[r2SCAN] CsBrO3 (R3m): calculated energy gap = 4.59 eV
[r2SCAN] Sr₂Pd₅Ge₄ (Cmce, #64): ρλ figure of merit along the worst transport axis = 41.4 ×10⁻¹⁶ Ω m²
[r2SCAN] SrPd₂Sn (R3̄m, #166): ħω_p = 6.02 eV, square root of the mean-square Fermi velocity = 8.33 ×10⁵ m/s, ρ_0λ product = 12.0 ×10⁻¹⁶ Ω m², minimum plasma frequency = 2.90 eV, Drude plasma energy (maximum over directions) = 7.08 eV, product of bulk resistivity and mean free path (ρ_0λ) along the optimal axis = 8.90 ×10⁻¹⁶ Ω m²
[r2SCAN] ZrFe4Al (F-43m): 450 nm reflectance = 50 %, 550 nm reflectance = 57 %, 633 nm reflectance = 57 %, 650 nm reflectance = 56 %
[r2SCAN] MgPdAgGa (F-43m) (remark: metallic, and in good metals electrons carry most of the heat): B/G ratio = 3.34, longitudinal wave velocity = 4.35 km s⁻¹, transverse elastic wave velocity v_t = 2.02 km s⁻¹, v_m = 2.27 km s⁻¹, θ_D = 269 K, κ_min = 0.74 W/m-K
[r2SCAN+rVV10] CsNaAgAs (P21/m): atomic volume = 31.5 A^3/atom
[r2SCAN] CsAgTcF₆ (P3̄1c, #163): average Bader charge of Cs = 0.96 e, average Bader charge of Ag = 0.81 e, average Bader charge of Tc = 2.41 e, average Bader charge of F = -0.70 e
[r2SCAN] Ta₄Nb₃W (Pmna, #53): average Bader charge of Ta = 0.04 e, average Bader charge of Nb = 0.26 e, average Bader charge of W = -0.95 e
[r2SCAN] MgTi₂ (I4/mmm, #139): shear modulus of elasticity = 41.4 GPa, tensile modulus = 105 GPa, Poisson ratio (ν) = 0.27, mass per unit volume = 3.53 g cm⁻³, bulk modulus of elasticity = 77.7 GPa, A^U = 5.8
[r2SCAN] Pd₅Cu₇ (C2/m, #12): average Bader charge of Pd = -0.26 e, average Bader charge of Cu = 0.19 e
[r2SCAN+U] Ba₂LaMoO₆ (C2/m, #12): Curie–Weiss temperature = -42 K
[r2SCAN] TaCoIrAl (F4̄3m, #216): net spin moment = 0.50 μ_B/atom
[r2SCAN] YNi₂Al₂ (P4/nmm, #129): ratio of absorption cross-section to particle volume for a small sphere suspended in water at wavelengths of 400 to 700 nm = 26 μm²/μm³, ratio of absorption cross-section to particle volume for a small sphere suspended in water at wavelengths of 700 to 1350 nm = 6.0 μm²/μm³
[r2SCAN] SrAgSi2 (Cmcm): unscreened Drude plasma energy = 3.99 eV, smallest principal value of unscreened ħω_p = 3.05 eV, lowest bulk plasmon energy = 13.68 eV, percentage of solar radiation absorbed by an opaque slab = 48 %, light transmittance τ_v of a 10 nm layer = 37 %, energy width ΔE of the hyperbolic window = 0.00 eV
[r2SCAN] MoPdPt (Pmmn, #59): ħω_p = 5.43 eV, square root of the mean-square Fermi velocity = 5.02 ×10⁵ m/s, ρ_0λ product = 9.05 ×10⁻¹⁶ Ω m², minimum plasma frequency = 3.95 eV, Drude plasma energy (maximum over directions) = 6.99 eV, product of bulk resistivity and mean free path (ρ_0λ) along the optimal axis = 5.74 ×10⁻¹⁶ Ω m²
[r2SCAN+rVV10] Cs₃CdIn₃Br₈ (R3̄m, #166): calculated energy gap = 2.78 eV
[r2SCAN] La₃Au₂Sn₂ (C2/m, #12) (remark: metallic, and in good metals electrons carry most of the heat): B/G ratio = 2.53, longitudinal wave velocity = 3.44 km s⁻¹, transverse elastic wave velocity v_t = 1.75 km s⁻¹, v_m = 1.96 km s⁻¹, θ_D = 189 K, κ_min = 0.41 W/m-K
[r2SCAN] Au₆Zn (P4/mmm, #123): interband contribution to ε_2 at 3 eV = 7.3, interband contribution to ε_2 at 5 eV = 4.5
[r2SCAN] TiMnSi (P6̄2m, #189): energy width ΔE of the hyperbolic window = 0.00 eV, average interband ε₂ between 800 and 2500 nm = 34
[r2SCAN] Rb₄NpPu₃O₈ (R3̄m, #166): energy separation to the next valence band of the same spin = 0.00 eV
[r2SCAN shifted to the HSE06 gap with spin–orbit coupling] Na2UO4 (Pbca): static refractive index n(0) = 1.88, optical permittivity ε_opt = 3.52, refractive index n (λ = 589 nm) = 1.92, static electronic birefringence = 0.010, optical birefringence at 589 nm = 0.030, V-number = 25
[r2SCAN shifted to the HSE06 gap] AgMoO2(PO4) (P21/c): static refractive index n(0) = 2.08, optical permittivity ε_opt = 4.31, refractive index n (λ = 589 nm) = 2.16, static electronic birefringence = 0.186, optical birefringence at 589 nm = 0.219, V-number = 16
[r2SCAN] MgPtIn₄ (Cmcm, #63): atomic volume = 22.7 A^3/atom
[r2SCAN] KNi₂S₂ (I4/mmm, #139) (remark: metallic, and in good metals electrons carry most of the heat): B/G ratio = 1.64, longitudinal wave velocity = 4.67 km s⁻¹, transverse elastic wave velocity v_t = 2.71 km s⁻¹, v_m = 3.01 km s⁻¹, θ_D = 341 K, κ_min = 0.82 W/m-K